First-principles data

compound & case & functional & remark & C_Q (e²qQ/h) of ¹⁷O [MHz] \\
\hline
InGaZnO4 with an amorphous structure & O atom (bonded to 1 In and 3 Ga; to 1 In and 2 Ga without the defect; 2.83 Å from the defect) at interstitial H (charge -1; as a hydroxyl; nearest metals Ga at 2.5 Å, In at 2.7 Å, In at 2.9 Å, In at 2.9 Å and Zn at 3.0 Å) & LAK on r2SCAN geometries & such values missed their lab check; a learned potential made the glass; it may ionize in a larger cell; metals trap two of the electrons, and in HSE06 such forms are almost never as stable as charge +1; includes a lasting rearrangement of the glass & -2.90 \\